MnFe3Al in P21/c by r²SCAN => ΔEf -0.09 eV per atom